Simulation summary

- hexagonal GaN, Ca-As pair (Ca_Ga–As_N), minimum-energy configuration at every charge state: hybrid DFT (HSE06) (remark: not checked against measurements) formation energy relative to the unstrained crystal at -1.5% hydrostatic volume strain, defect charge 0 504 meV, formation energy relative to the unstrained crystal at +1.5% hydrostatic volume strain, defect charge 0 -493 meV, formation enthalpy change of the defect in charge state 0 with -2% equibiaxial strain in the (001) plane 1411 meV, formation enthalpy change of the defect in charge state 0 with +2% equibiaxial strain in the (001) plane -1347 meV, formation energy at -1% strain under [100] uniaxial stress relative to the unstrained crystal, charge state 0, energetically most favourable orientation 231 meV, formation energy at +1% strain under [100] uniaxial stress relative to the unstrained crystal, charge state 0, energetically most favourable orientation -238 meV